Simulation summary

Calculations on orthorhombic Y5IrPd2 (Pbam, No. 55) with DFT (r2SCAN) yield a mean net atomic charge of Y from Bader analysis of 1.50 e, a mean net atomic charge of Ir from Bader analysis of -2.94 e and a mean net atomic charge of Pd from Bader analysis of -2.28 e.
With DFT (r2SCAN), we obtain for orthorhombic Ta4PtC2 (Cmcm, No. 63) a mean net atomic charge of Ta from Bader analysis of 1.52 e, a mean net atomic charge of Pt from Bader analysis of -1.95 e and a mean net atomic charge of C from Bader analysis of -2.07 e.
With r2SCAN+rVV10, we obtain for Rb2MgP2Se6 (P21/c) a mean net atomic charge of Rb from Bader analysis of 0.84 e, a mean net atomic charge of Mg from Bader analysis of 1.67 e, a mean net atomic charge of P from Bader analysis of 0.43 e and a mean net atomic charge of Se from Bader analysis of -0.70 e.
With DFT (r2SCAN), we obtain for orthorhombic La2Mg4IrPt (Amm2, No. 38) a mean net atomic charge of La from Bader analysis of 1.23 e, a mean net atomic charge of Mg from Bader analysis of 1.06 e, a mean net atomic charge of Ir from Bader analysis of -3.53 e and a mean net atomic charge of Pt from Bader analysis of -3.17 e.